Calculated properties

r²SCAN run on TiTaSn, (001) film, thickness ≈ 7 Å, Al substituted for the outermost Sn finished: DOS within ~0.2 eV of EF = 1.367 states/eV per atom
GGA-PBEsol run on Hf2Ru [P4/mmm, no. 123], (110) surface, 4.5 Å thick layer finished: DOS within ~0.2 eV of EF = 0.998 states/eV per atom
HSE run on SrMgLaIn [F-43m, no. 216], (110) surface, 11.2 Å thick layer finished: DOS within ~0.2 eV of EF = 0.689 states/eV per atom
TM run on WPd3 [I4/mmm, no. 139], (100) surface, 3.8 Å thick layer (remark: doubtful) finished: DOS within ~0.2 eV of EF = 1.108 states/eV per atom
LDA run on Mg4Y3Cu2 [C2/m, no. 12], (100) surface, 7.7 Å thick layer (remark: doubtful) finished: DOS within ~0.2 eV of EF = 1.010 states/eV per atom
OFR2 run on TaMoS2Te2 [Pm, no. 6], sheet, layer number N = 1 finished: DOS within ~0.2 eV of EF = 0.644 states/eV per atom
HSE run on Ag3Te [Pm-3m], (111) surface, 9.8 Å film finished: DOS within ~0.2 eV of EF = 0.171 states/eV per atom
GGA-PBEsol run on NbRh5In4 [P4/mmm, no. 123] finished: DOS within ~0.2 eV of EF = 0.541 states/eV per atom, GH = 69.05 GPa, VRH Young's modulus = 184.2 GPa, elastic constant C11 = 265.2 GPa, elastic constant C12 = 123.5 GPa, elastic constant C13 = 162.3 GPa
r2SCAN+SOC run on Zr3PtCu2Al3 [P-62m, no. 189], (10-10) surface, 17.0 Å thick layer finished: DOS within ~0.2 eV of EF = 0.559 states/eV per atom
r2SCAN+SOC run on BaCa2Mg [P4/mmm, no. 123], (110) surface, 8.3 Å thick layer finished: DOS within ~0.2 eV of EF = 1.244 states/eV per atom
GGA-PBEsol run on MgZn2-type UNi2, (10-10) surface, 12.6 Å thick layer finished: DOS within ~0.2 eV of EF = 1.834 states/eV per atom, DOS spin polarization near EF = 38.45 %
GGA-PBEsol run on ScHf2Zr4 [R-3m, no. 166], (11-20) surface, 6.4 Å thick layer (remark: doubtful: this method may have relaxed the cell to another structure than the given one) finished: DOS within ~0.2 eV of EF = 1.425 states/eV per atom